Calculated properties

H-terminated 4H-SiC(000-1) (one H per surface C atom), etch step (*Si)3CH + HF(g) + HF(g) → (*Si)3CF + HF(g) + H2(g) (HF replacing H, with a second HF as the proton's relay), 0.98 nm² cell / r²SCAN+rVV10 (remark: on the hexagonally stacked one of this polytype's two terraces) / calculated energy gap Eg of the thin slab with its surface states prior to the reaction 2.93 eV / calculated E_LUMO − E_HOMO of the reacted thin slab (surface states counted, any gas product removed) 2.86 eV
MoO2(acac)2 on Si-precovered Mo(321) (5.4 Si per nm²), 1.67 nm² cell, acac: acetylacetonate / optB88-vdW//rev-vdW-DF2 (remark: the same calculation in rev-vdW-DF2 missed its lab check on clean surfaces; an adsorbed state may be short-lived; the clean surface was searched harder than the layer; it binds differently on the clean surface) / adsorption energy relative to that on the clean surface (positive = destabilized) 2.87 eV
bare monoclinic HfO2(001), C atom (bonded to H, 2 C and Ru; one of 4 alike) of intact adsorbed Ru(EtCp)2, coverage 0.95 per nm² / HSE06 ΔSCF on r²SCAN+rVV10 geometries (remark: not checked against measurements; the surface is metastable, as it has a lower form; partly dissociated, with a bond stretched by over 18%; a bond of the surface opens) / core-level C 1s binding-energy shift (relative to C bonded to H, 2 C and Ru in gaseous Ru(EtCp)2, a mean over 4 such atoms) 0.53 eV
clean AlN(10-10), C atom (in CH3; bonded to 3 H, and to Al of the surface) of reacted SiMe3(NHSiMe3) (split into C5H16NSi2 (on Al and N) and CH3 (on Al)), coverage 0.59 per nm² / r²SCAN ΔSCF on r²SCAN+rVV10 geometries (remark: its lab check passed, but had no case like this; other products may be lower) / C 1s BE (vs. E_vac of the adsorbate-free surface, one-point calibration to experiment) 287.86 eV
gaseous GeH2Me, name: dihydrido(methyl)germanium / G0W0@ωB97X-D3(BJ)//ωB97X-D3(BJ) (remark: not checked against measurements) / ionisation energy of occupied level 1, counted from the highest, degenerate levels grouped 8.3 eV / ionisation energy of occupied level 2, counted from the highest, degenerate levels grouped 11.4 eV / ionisation energy of occupied level 3, counted from the highest, degenerate levels grouped 11.7 eV / ionisation energy of occupied level 4, counted from the highest, degenerate levels grouped 11.9 eV / ionisation energy of occupied level 5, counted from the highest, degenerate levels grouped 12.2 eV / ionisation energy of occupied level 6, counted from the highest, degenerate levels grouped 14.6 eV
bare InN(10-10), reaction AlCl3(g) → AlCl2* + Cl* (dissociative adsorption; AlCl2 goes to the N atom and Cl to the In atom) at two bonded surface atoms (bare In and bare N), 1.61 nm² cell / HSE06-D3(BJ)//r²SCAN+rVV10 (remark: not checked against measurements) / adsorption energy before reaction, E(adsorbed) − E(separated) -4.07 eV / reaction energy with the separated reactants as the zero of energy, to the product -4.35 eV
chlorine-passivated Si(100)-2×1 surface with one chlorine atom on each dimer atom, etch step (*O)2(*SiCl)SiCl + Cl2(g) → (*O)2SiCl2 + *SiCl2 (Cl2 breaking the Si-Si dimer bond; O inserted in two of its back bonds), 1.18 nm² cell / rev-vdW-DF2//r²SCAN+rVV10 (remark: not checked against measurements) / E_ads = E(surface + reactant) − E(surface) − E(reactant) -0.15 eV / product energy minus the sum of the isolated reactant energies -2.69 eV
SiH2F* → SiH2* + F* on Co/Si-terminated CoSi2(110) / optB88-vdW//rev-vdW-DF2 (remark: the same calculation in rev-vdW-DF2 missed its lab check) / reaction barrier measured from the adsorbed reactant 0.76 eV